{"compound": "TlPuCl₅", "space_group": "No. 15", "method": "r2SCAN+U", "mean Tl Bader volume [Å^3]": 33.5, "mean Pu Bader volume [Å^3]": 18.3, "mean Cl Bader volume [Å^3]": 34.2}
{"compound": "Y₂NiRh₂", "space_group": "No. 71", "method": "r2SCAN meta-GGA", "mean Y Bader volume [Å^3]": 15.3, "mean Ni Bader volume [Å^3]": 17.4, "mean Rh Bader volume [Å^3]": 23.2}
{"compound": "SrIrPd₂Ga₄", "space_group": "No. 166", "method": "r2SCAN meta-GGA", "mean Sr Bader volume [Å^3]": 20.6, "mean Ir Bader volume [Å^3]": 19.1, "mean Pd Bader volume [Å^3]": 20.6, "mean Ga Bader volume [Å^3]": 16.7}
{"compound": "YIrZn", "space_group": "No. 189", "method": "r2SCAN meta-GGA", "mean Y Bader volume [Å^3]": 14.6, "mean Ir Bader volume [Å^3]": 26.8, "mean Zn Bader volume [Å^3]": 15.2}
{"compound": "Pd₈BiTe₂", "space_group": "No. 12", "method": "r2SCAN meta-GGA", "mean Pd Bader volume [Å^3]": 16.7, "mean Bi Bader volume [Å^3]": 19.1, "mean Te Bader volume [Å^3]": 20.6}
{"compound": "Ni₄Pt₄Cu", "space_group": "No. 139", "method": "r2SCAN meta-GGA", "mean Ni Bader volume [Å^3]": 10.5, "mean Pt Bader volume [Å^3]": 16.4, "mean Cu Bader volume [Å^3]": 10.2}
{"compound": "Fr3IBr2", "space_group": "P-3m1", "method": "r2SCAN+rVV10", "mean Fr Bader volume [Å^3]": 46.8, "mean I Bader volume [Å^3]": 62.9, "mean Br Bader volume [Å^3]": 48.8}
{"compound": "EuPd2(SO4)4", "space_group": "C2/m", "method": "r2SCAN meta-GGA", "mean Eu Bader volume [Å^3]": 15.8, "mean Pd Bader volume [Å^3]": 17.9, "mean S Bader volume [Å^3]": 3.5, "mean O Bader volume [Å^3]": 14.8}
{"compound": "NiPdGa", "space_group": "No. 62", "method": "r2SCAN meta-GGA", "mean Ni Bader volume [Å^3]": 11.8, "mean Pd Bader volume [Å^3]": 16.0, "mean Ga Bader volume [Å^3]": 11.5}
{"compound": "La₂TiIr₄Ge₃", "space_group": "No. 115", "method": "r2SCAN meta-GGA", "mean La Bader volume [Å^3]": 20.3, "mean Ti Bader volume [Å^3]": 10.7, "mean Ir Bader volume [Å^3]": 22.8, "mean Ge Bader volume [Å^3]": 15.2}
{"compound": "Pt₅CuZn₆", "space_group": "No. 10", "method": "r2SCAN meta-GGA", "mean Pt Bader volume [Å^3]": 18.5, "mean Cu Bader volume [Å^3]": 12.2, "mean Zn Bader volume [Å^3]": 10.5}
{"compound": "RuV2Te6", "space_group": "C2/c", "method": "r2SCAN+rVV10", "mean Ru Bader volume [Å^3]": 17.4, "mean V Bader volume [Å^3]": 11.7, "mean Te Bader volume [Å^3]": 36.1}
{"compound": "TiVSe₄", "space_group": "No. 12", "method": "r2SCAN+rVV10", "mean Ti Bader volume [Å^3]": 9.4, "mean V Bader volume [Å^3]": 9.9, "mean Se Bader volume [Å^3]": 27.0}
{"compound": "BaCr2As2", "space_group": "I4/mmm", "method": "r2SCAN meta-GGA", "mean Ba Bader volume [Å^3]": 26.8, "mean Cr Bader volume [Å^3]": 14.0, "mean As Bader volume [Å^3]": 29.1}
{"compound": "Sr₄Pt₃Ag", "space_group": "No. 25", "method": "r2SCAN meta-GGA", "mean Sr Bader volume [Å^3]": 20.2, "mean Pt Bader volume [Å^3]": 35.2, "mean Ag Bader volume [Å^3]": 32.6}
{"compound": "CsY(SeO3)2", "space_group": "Pa-3", "method": "r2SCAN meta-GGA", "mean Cs Bader volume [Å^3]": 33.7, "mean Y Bader volume [Å^3]": 12.7, "mean Se Bader volume [Å^3]": 15.1, "mean O Bader volume [Å^3]": 16.2}
{"compound": "RbPuSeS", "space_group": "R3m", "method": "r2SCAN+rVV10", "mean Rb Bader volume [Å^3]": 28.5, "mean Pu Bader volume [Å^3]": 21.3, "mean Se Bader volume [Å^3]": 36.6, "mean S Bader volume [Å^3]": 34.0}
{"compound": "Ca₂Ni", "space_group": "No. 12", "method": "r2SCAN+rVV10", "mean Ca Bader volume [Å^3]": 21.1, "mean Ni Bader volume [Å^3]": 40.0}
{"compound": "Y₃AgAl₈", "space_group": "No. 160", "method": "r2SCAN meta-GGA", "mean Y Bader volume [Å^3]": 16.9, "mean Ag Bader volume [Å^3]": 22.8, "mean Al Bader volume [Å^3]": 20.4}
{"compound": "NiFeIrO₆", "space_group": "No. 163", "method": "r2SCAN+U", "mean Ni Bader volume [Å^3]": 8.8, "mean Fe Bader volume [Å^3]": 7.2, "mean Ir Bader volume [Å^3]": 10.2, "mean O Bader volume [Å^3]": 11.2}
{"compound": "Zr₆NiRu₅", "space_group": "No. 71", "method": "r2SCAN meta-GGA", "mean Zr Bader volume [Å^3]": 13.3, "mean Ni Bader volume [Å^3]": 17.1, "mean Ru Bader volume [Å^3]": 21.9}
{"compound": "SrCaBi3", "space_group": "Pnna", "method": "r2SCAN+rVV10", "mean Sr Bader volume [Å^3]": 21.5, "mean Ca Bader volume [Å^3]": 15.8, "mean Bi Bader volume [Å^3]": 42.9}
{"compound": "Ba₃BiN", "space_group": "No. 194", "method": "r2SCAN+rVV10", "mean Ba Bader volume [Å^3]": 29.6, "mean Bi Bader volume [Å^3]": 61.1, "mean N Bader volume [Å^3]": 17.7}
{"compound": "Rb2NaTaS4", "space_group": "P-1", "method": "r2SCAN+rVV10", "mean Rb Bader volume [Å^3]": 29.3, "mean Na Bader volume [Å^3]": 9.5, "mean Ta Bader volume [Å^3]": 14.7, "mean S Bader volume [Å^3]": 38.0}